At the r2SCAN meta-GGA level, InGa3As2Sb2 [Cm] shows a theoretical gap between filled and empty levels of 0.136 eV.
At the SOGGA level, the (11-20) surface of RbMgSbBr6 [P312] (3.5 Å film) (remark: doubtful: it includes the strain energy of another functional's geometry) shows a surface energy of 0.17 J/m2.
According to vdW-DF-C09, Fe2CoPd3 [P4/mmm] has a net magnetic moment of 1.48 μB/atom.
According to MS1, a (100) film of Ca$_2$Pd$_2$Bi (about 8 Å thick, orientation given in the ordered crystal's axes, with strontium in place of the outermost calcium) (remark: doubtful) has a density of states within about 0.2 eV of the Fermi level of 0.380 states/eV per atom.
At the DFT-LDA level, the neutral Ca vacancy ($\mathrm{V_{Ca}}$) in Ca$_2$Zn$_2$SiGe [P$\bar{6}$m2] (24-atom supercell, elemental reference states) (remark: doubtful: it includes the strain energy of another functional's geometry) shows a formation energy of 3.60 eV.
At the r2SCAN meta-GGA level, the (110) surface of Tl2Pd3Se4 [Fmmm] (10.8 Å film) shows a mean distance to the nearest neighbour of 2.579 Å, a distance between the film's outermost nuclei of 9.397 Å and a shortest distance between two atoms of 2.433 Å.
According to MS-B86bl, the (010) surface of SnSeTe [Pnma] (8.0 Å film) has an electron affinity of 4.32 eV.
At the DFT (PBEsol) level, Ba2RhNi [R3m] shows a density of states within about 0.4 eV of the Fermi level of 0.889 states/eV per atom, a spin polarisation near the Fermi level of 2.22 % and a largest spin moment on one atom of 0.052 μB.
According to HSE06 hybrid DFT, LaRh$_3$Ga$_2$ [P6/mmm] has a density of states within about 0.4 eV of the Fermi level of 0.384 states/eV per atom.
At the HSE06 hybrid DFT level, a Sb-for-Si substitution ($\mathrm{Sb_{Si}}$) in BaAu$_2$SiSe$_4$ [I222] (sublattice concentration 1/4) (remark: doubtful: a missing or small moment may come from starting with too little spin, or none) shows a substitution energy of 1.98 eV.
When GeO2 (rutile, P42/mnm) is measured, the band gap is 4.68 eV. At the mBJ level, cristobalite-type germania [P4$_1$2$_1$2] shows a theoretical widest gap near the Fermi level of 6.213 eV and a theoretical gap between filled and empty levels of 6.213 eV.
At the r2SCAN meta-GGA level, CaNiSb$_2$(100) [P4/nmm] (6.5 Å thick film) shows a density of states within about 0.2 eV of the Fermi level of 0.702 states/eV per atom.
According to MGGAC, Hf$_4$ZrTiN$_6$ [P3] has a density of states within about 0.4 eV of the Fermi level of 0.271 states/eV per atom.
According to r2SCAN meta-GGA, the neutral Al vacancy ($\mathrm{V_{Al}}$) (next to 6 Al, 3 Cu and 3 Ti) in Ti$_2$CuAl [P3m1] (periodic cell with 32 atoms) has a density of states within about 0.4 eV of the Fermi level of 0.912 states/eV per atom.
According to r2SCAN meta-GGA, neutral Ga on the P site ($\mathrm{Ga_{P}}$) (site 3 of 8) in Ga$_3$AlP$_4$ [P3m1] (periodic cell with 48 atoms) (remark: doubtful) has a net spin moment of the cell of 0.127 μB and a largest spin moment on one atom of 0.016 μB.
According to GAM, GaAl$_2$C(10$\bar{1}$0) [P6$_3$/mmc] (5.3 Å thick film) has a theoretical band gap of 0.00 eV.